Calculated properties

Q: What does HSE06 give for C incorporated on the S sublattice in 2H-tungsten disulfide (P6_3/mmc) (2H structure, cell fixed at measured values, net charge -1, local symmetry C_3v)?
A: The interatomic distance d_C–W from the defect C, averaged over 3 adjacent W atoms is 2.044 Å.